Simulation summary

Formula	Functional	Remark	Result
a single Mo adatom on Ru(0001) with Mg in a quarter of its top layer	GGA-PBEsol	not checked against measurements; the added element's arrangement is assumed	activation energy for adatom hopping along the easiest direction 2.450 eV; E_exch, barrier for swapping with a top-layer atom 2.692 eV
isolated Mo adatom on Cu(111) with 25% Ge in the top layer	RPBE	not checked against measurements; the added element's arrangement is assumed	activation energy for adatom hopping along the easiest direction 0.123 eV
lone C ad-atom directly on MgO(100), with no layer in between	GGA-PBEsol	the same calculation in r2SCAN+rVV10 missed its lab check on barriers; assumes that the spin changes freely along the path	activation energy for adatom hopping along the easiest direction 1.159 eV
a single Al adatom on Mo(110)	r²SCAN+rVV10	this method missed its lab check on barriers	activation energy for adatom hopping along the easiest direction 0.500 eV
a single Ir adatom on Ir(111) under 3% of biaxial tension	r²SCAN+rVV10	not checked against measurements; the program warned about an electronic state	activation energy for adatom hopping along the easiest direction 0.666 eV
a single Cu adatom on one layer of pseudomorphic W on Ta(110)	GGA-PBEsol	not checked against measurements; the added element's arrangement is assumed	activation energy for adatom hopping along the easiest direction 0.364 eV
individual Pt atom on the (0001) surface of Ti	RPBE	the same calculation in r2SCAN+rVV10 missed its lab check on barriers	activation energy for adatom hopping along the easiest direction 0.239 eV
W self-adatom on W(110) with 25 at.% Si in the outermost layer	r²SCAN+rVV10	not checked against measurements; the added element's arrangement is assumed	activation energy for adatom hopping along the easiest direction 1.438 eV; E_exch, barrier for swapping with a top-layer atom 0.566 eV
single Ag adatom supported on a MoS₂ monolayer sheet	rev-vdW-DF2	the same calculation in r2SCAN+rVV10 missed its lab check on barriers	activation energy for adatom hopping along the easiest direction 0.059 eV
a single Rh adatom on TiN(111), with a full layer of O in the places of the next N	RPBE	the same calculation in r2SCAN+rVV10 missed its lab check on barriers; an idealized termination	activation energy for adatom hopping along the easiest direction 0.143 eV
isolated Cu adatom on Co(0001) with 25% In in the top layer	RPBE	not checked against measurements; the added element's arrangement is assumed	activation energy for adatom hopping along the easiest direction 0.478 eV
isolated Cl adatom on clean β-Mo₂N(001)	r²SCAN+rVV10	this method missed its lab check on barriers; the slab's magnetism may be an artefact	activation energy for adatom hopping along the easiest direction 0.209 eV; activation energy for adatom hopping in the second easiest direction 0.258 eV